{"formula": "monoclinic K6H4IBr", "sg": "#12", "xc": "DFT-HSE06", "lowest q = 0 optical phonon frequency ν_opt (minus sign if imaginary) [1/cm]": 42.65}
{"formula": "hexagonal CoPd5", "sg": "#189", "case": "+2.25% biaxial strain in the (10-10) plane, other dimensions held", "xc": "PET-OMat-S (machine-learned potential)", "lowest q = 0 optical phonon frequency ν_opt (minus sign if imaginary) [1/cm]": 80.08}
{"formula": "rhombohedral Sr2AsI", "sg": "#166", "xc": "DFT-PBEsol", "lowest q = 0 optical phonon frequency ν_opt (minus sign if imaginary) [1/cm]": 58.88}
{"formula": "L12 TaRh3", "case": "-2.4% uniaxial strain along [110]", "xc": "DFT-r2SCAN", "lowest q = 0 optical phonon frequency ν_opt (minus sign if imaginary) [1/cm]": 123.5}